Simulation summary

rVV10 predicts that a 2D sheet of WSeTe (C2/m, #12) (thickness 1 layer) has a work function of 4.69 eV.

MACE-MPA-0+D3(BJ) (machine-learned potential) gives As3SeS2Cl3 (R3, #146) a highest Γ-point phonon frequency of the simulation cell of 309.4 cm⁻¹ and an enthalpy of mixing ΔH_mix from the P3m1 end members AsSeCl and AsSCl of -1.993 meV per atom.

PBEsol predicts that GaAl2B2P2N3 (Cm) has an average volume per atom of 11.3 Å^3/atom.

PBEsol gives a (100) film of BaAg2Ge2 (about 9 Å thick, with Cd for the outermost Ag) a work function of 3.63 eV.

PBEsol+SOC predicts that Li5RuO4 (C2/m, #12) has a largest atomic spin magnetic moment of 2.134 Bohr magnetons and a largest single-atom μ_orb (magnitude) of 0.093 Bohr magnetons.

PBEsol gives Rb2SnI6 (P21/c, #14) a calculated band-gap energy of 0.69 eV.

r2SCAN predicts that the (100) face of TaCo3 (I4/mmm, #139) (9.0 Å thin film) has a N(E) within ~0.2 eV of E_F of 0.740 states/eV per atom, a degree of spin polarisation around E_F of -35.73 % and a largest atomic spin magnetic moment of 1.877 Bohr magnetons.

vdW-DF3-opt2 predicts that neutral interstitial C (C_i) in Mg12In3Bi (P4/mmm, #123) (32 atoms per supercell) (remark: doubtful) has a N(E) within ~0.4 eV of E_F of 0.391 states/eV per atom.

PBEsol predicts that the (010) surface of PbSbO2I (P21/m) (10.6 Å film) has a conduction band minimum below the vacuum level of 3.17 eV.

HSE06 predicts that Ti at the vanadium position (Ti_V) in Sc3VRu4 (R-3m, #166) (1 of 4 replaced) has an energy of substitution of -0.72 eV.

r2SCAN gives Pt at the Fe position (PtFe) in FeGa3 (P42/mnm, #136) (1 of 8 replaced) (remark: doubtful) an energy of substitution of -1.06 eV.

HSE06 gives Bi at the Hf position (BiHf) in rock-salt HfC (1 of 16 replaced) an energy of substitution of 8.47 eV.